Calculated properties

ω-Ti, +1% [0001] uniaxial strain | r2SCAN | Fermi-surface average of v_F 2.223 10⁵ m/s | strain energy 1.387 meV/atom | longitudinal stress in uniaxial tension (+) or compression (−) 2.451 GPa
CsCl-type CuTi | PBEsol | Fermi-surface average of v_F 2.804 10⁵ m/s | spin polarization near the Fermi level 1.10 % | maximum site-projected spin moment 0.557 μB
PrRbSe2 (space group R-3m), at 2 gigapascals | PBEsol | Fermi-surface average of v_F 0.449 10⁵ m/s | spin polarization near the Fermi level 100 % | maximum site-projected spin moment 1.924 μB
AlPd3 (space group Cmmm), keeping the Ni3Al lattice | HSE03 (remark: doubtful) | Fermi-surface average of v_F 6.232 10⁵ m/s
Au2Ba (space group P6/mmm) | LDA (remark: doubtful) | Fermi-surface average of v_F 6.864 10⁵ m/s
PbSiC2 (space group Pmm2), at 0.5 gigapascals | rev-vdW-DF2 (remark: doubtful) | Fermi-surface average of v_F 7.077 10⁵ m/s
PtGe (space group P6_3/mmc), keeping the NiGe lattice | TASK (remark: doubtful) | Fermi-surface average of v_F 12.65 10⁵ m/s
TaGe (space group P6_3/mmc) | r2SCAN (remark: doubtful) | Fermi-surface average of v_F 3.855 10⁵ m/s
SnAuSb (space group F-43m) | sX-LDA | Fermi-surface average of v_F 6.038 10⁵ m/s
VPd3 (space group Pm-3m), +4.5% uniaxial strain along [001], other dimensions held | LDA (remark: doubtful) | Fermi-surface average of v_F 1.969 10⁵ m/s
CoSr2Ge (space group R3m), -1% [0001] uniaxial strain | r2SCAN+rVV10 (remark: doubtful) | Fermi-surface average of v_F 2.958 10⁵ m/s
CrAl2 (space group P6/mmm) | OFR2 (remark: doubtful) | Fermi-surface average of v_F 2.343 10⁵ m/s
AgInSeTe (space group R3m), +2.4% biaxial strain in the (0001) plane | TM (remark: doubtful) | Fermi-surface average of v_F 3.377 10⁵ m/s
BaGe2 (space group P6/mmm) | r2SCAN+SOC (remark: doubtful) | Fermi-surface average of v_F 5.108 10⁵ m/s
L12 Rh3Ti | HSE12s | Fermi-surface average of v_F 6.072 10⁵ m/s
InAuSTe (space group R3m) | PBEsol (remark: doubtful) | Fermi-surface average of v_F 3.540 10⁵ m/s